First-principles data

Calculations on the (010) surface of PdNiGeSi in Pmc21 (17.8 Å film) with PET-OMat-S (machine-learned potential) yield a surface energy per unit area of 1.34 J m⁻². With HISS, we obtain for a (11-20)-oriented surface of Y3ScC2Se2 in P3m1, #156 (3.7 Å thick film) an electron affinity χ of 2.08 eV. With MACE-MPA-0 (machine-learned potential), we obtain for a neutral Ti vacancy in TiNbCo4Ag2 in P-4m2 (32-atom cell, from the pure elements) a formation enthalpy of 2.29 eV. Calculations on a neutral Al vacancy (next to 3 P and 1 Sb) in Al6P2AsSb3 in P3m1 (48-atom cell, from the pure elements) with vdW-DF-cx (remark: doubtful: it includes the strain energy of another functional's geometry) yield a formation enthalpy of 2.95 eV. Calculations on Bi6S11I in Cm, #8 (dopants on mutually distant sites) with rVV10 yield a calculated maximum gap around the Fermi energy of 0.664 eV and a calculated E_gap (HOMO-LUMO) of 0.664 eV. With r2SCAN+D3(BJ), we obtain for a neutral Li interstitial (Li_i) in Rb2PtAs2 in C2/c, #15 (30-atom simulation cell) (remark: doubtful) a calculated maximum gap around the Fermi energy of 0.374 eV. With PBEsol, we obtain for a (1 0 0)-oriented surface of tantalum phosphide in I4_1md, #109 (6.6 Å thick film) a surface energy per unit area of 3.00 J m⁻². With PET-OMAD-S (machine-learned potential), we obtain for Zr4PtZn in C2/m, #12 a bulk modulus B_0 of 114 GPa. Calculations on MnPd10 in C2/m with PBEsol yield a density of states N(E) averaged over approximately E_F ± 0.4 eV of 1.422 states/eV per atom, an electron spin polarization in an energy window around E_F of 10.13 % and a largest local spin magnetic moment μ_spin of 3.872 μB. With HSE06, we obtain for a (0 1 0)-oriented surface of lithium cyanide in Pnma, #62 (9.1 Å thick film) a surface energy per unit area of 0.14 J m⁻². With r2SCAN+SOC, we obtain for a (1 1 0)-oriented surface of Y5Pd4Ga in P4/mmm, #123 (9.8 Å thick film) (remark: doubtful: it includes the strain energy of another functional's geometry) a surface energy per unit area of 1.12 J m⁻². With SCAN, we obtain for HfZr2TiS2O6 in C2, #5 (remark: doubtful: it includes the strain energy of another functional's geometry) an E_f of -2.95 eV/atom. Calculations on a (11-20)-oriented surface of Ga4AlN2As3 in R3m, #160 (7.3 Å thick film) with BEEF-vdW yield a calculated lowest direct bandgap of 1.129 eV. Calculations on BaAuSbSe3 in P21/m with PBEsol yield a minimum optical phonon frequency ω_min at the Γ point (imaginary modes negative) of 19.60 cm⁻¹. Calculations on a neutral La vacancy (site 1 of 5) in La14InSn in P4/mmm (32-atom cell, from the pure elements) with PBEsol yield a formation enthalpy of 1.50 eV. Calculations on a sheet of HfSe2 in R-3m (4 layers) with r2SCAN+D3(BJ) yield a cleaving energy of 0.34 J m⁻². Calculations on K incorporated on the Sr sublattice (KSr) (14-fold site) in Sr3Mg2 in P4/mbm, #127 (1-in-24 replacement) with r²SCAN yield a ΔE_sub of 0.51 eV. With r²SCAN, we obtain for a (110) film of Cs2NaTiBr6 (about 8 Å thick, with I for the outermost Br) a magnetic moment of 0.10 μB per atom. With PBEsol, we obtain for a neutral Ti vacancy (6-fold site) in Ti5Pt3 in P-4m2 (32-atom cell) a density of states N(E) averaged over approximately E_F ± 0.4 eV of 0.879 states/eV per atom. With vdW-DF3-opt2, we obtain for Hg incorporated on the Ga sublattice (HgGa) (site 1 of 6) in Ga2TeS in Cm, #8 (1-in-18 replacement) a ΔE_sub of 1.42 eV. Calculations on neutral antisite La on the Ca sublattice (LaCa) in CaLaPTe in R3m, #160 (28-atom host supercell, chemical potentials taken from the elemental phases) with r²SCAN (remark: doubtful) yield a formation enthalpy of -0.41 eV. Calculations on the (10-10) surface of WB4 in P63/mmc (7.6 Å film) with r²SCAN yield a surface energy per unit area of 2.96 J m⁻². Calculations on the (101) surface of YScAg4 in P4/mmm (10.0 Å film) with r²SCAN yield a calculated E_gap of 0.00 eV. Calculations on Zr6Mo3W in Amm2, #38 with r²SCAN yield a density of states N(E) averaged over approximately E_F ± 0.4 eV of 1.328 states/eV per atom and a mixing energy relative to Zr3W2 and Zr3Mo2 in the I4/mmm structure of 0.076 meV/atom. With PBEsol, we obtain for NaAgF2 in C2/m, #12 an effective mass of electrons of 0.93 m_e. Calculations on V2MoOs in Fm-3m with r²SCAN yield a unit cell dimension a of 6.057 Å, a ρ_calc of 11.60 g/cm3, a mean NN distance of 2.623 Å and a mean nearest-neighbour (NN) distance of vanadium for a coordination number of 8 of 2.623 Å. Calculations on TiV2Si6 in C222, #21 with PBEsol yield a density of states N(E) averaged over approximately E_F ± 0.4 eV of 0.379 states/eV per atom. With WC, we obtain for a (1 0 0)-oriented surface of tetragonal hafnia (5.3 Å thick film) an electron affinity χ of 2.08 eV. Experiment gives HfO2 (phase not stated) an electron affinity of 2.7 eV. Calculations on Sr incorporated on the K sublattice (SrK) in K2B2S7 in P-1, #2 (1-in-8 replacement) with PET-OMat-S (machine-learned potential) yield a ΔE_sub of -0.91 eV. With MACE-MPA-0+D3(BJ) (machine-learned potential), we obtain for a (1 0 0)-oriented surface of RbK2OsO4 in I-4m2, #119 (9.5 Å thick film) a surface energy per unit area of 0.76 J m⁻². With r²SCAN, we obtain for a (10-10)-oriented surface of MgVN2 in R-3m, #166 (5.8 Å thick film) a magnetic moment of 0.25 μB per atom. Calculations on In incorporated on the Zn sublattice (InZn) in La5Zn2Sn in I4/mcm, #140 (1-in-8 replacement) with PBEsol yield a density of states N(E) averaged over approximately E_F ± 0.4 eV of 1.236 states/eV per atom.